Simulation summary

formula; space group; case; functional; remark; result
Ca2 N1 Sb1 Zn1; P2₁/m; -; HSE06; -; cell volume per atom 22.0 Å³ per atom
Al4 Ge1 Pt1; -; (101)-oriented film, ≈14-Å-thick layer, indices in the ordered crystal's lattice basis; r2SCAN; -; density of states within about 0.2 eV of the Fermi energy 0.211 states/eV per atom
Ba1 Ni3; R3̄m; (112̄0) face, 12.2 Å thick film; BEEF-vdW; doubtful: it includes the strain energy of another functional's geometry; specific surface energy 1.07 J m-2
C1 Ge5 Si4 Sn2; R3; -; r2SCAN; -; "unit cell dimension a 6.717 Å; cell parameter along the c axis 19.49 Å"
Al1 Ga1 S3; Cmc2₁; ultrathin sheet, 1 layer thick; PBEsol+D3; -; effective mass of electrons 0.32 m_0
FePd2Ni7; P2/m; In substituting for Pd, 1 in 6; r2SCAN; -; ΔE_sub -0.42 eV
Hf3S4SeTe; Cm; sheet, 2 layers; HSE12s; -; VBM depth below vacuum 5.56 eV
Ga1 In1 Se3; Cmc2₁; -; rVV10; -; E_form -0.51 eV per atom
Ra4Mg4Sb3PH4; P3m1; -; r2SCAN; -; E_form -0.85 eV per atom
As1 Rh1 Sr1; P2₁3; (001) face, 6.5 Å thick film; optB88-vdW; -; density of states within about 0.2 eV of the Fermi energy 0.611 states/eV per atom
Al1 Nb1 Rh2; -; (110)-oriented film, ≈8-Å-thick layer; r2SCAN; -; density of states within about 0.2 eV of the Fermi energy 0.807 states/eV per atom
pyrite-type GeN2; Pa-3; Ta substituting for Ge, 1 in 8; vdW-DF-cx; -; "calculated maximum gap around the Fermi energy 0.955 eV; calculated gap between the highest occupied and lowest unoccupied levels 0.000 eV"
Ca1 Hg1 Sn1; P6₃mc; (101̄0) face, 12.5 Å thick film; r2SCAN; -; "mean nearest-neighbour distance 2.987 Å; vertical distance between the film's topmost and bottommost nuclei 11.51 Å; shortest interatomic distance d_min 2.866 Å"
Ni8Al; I4/mmm; neutral N interstitial, 27-atom cell; HISS; -; "net spin magnetisation per cell 17.96 μ_B; maximum local spin moment 0.951 μ_B"
C2 Nb2 Ti1 W1; Pm; O incorporated on the C sublattice (O_{C}) (next to 5 Nb and 1 Ti), 1 out of 8; r2SCAN; -; ΔE_sub -2.70 eV
Al1 Mg1 Y1; P6₃/mmc; (101̄0) face, 8.7 Å thick film; PBEsol; -; specific surface energy 1.52 J m-2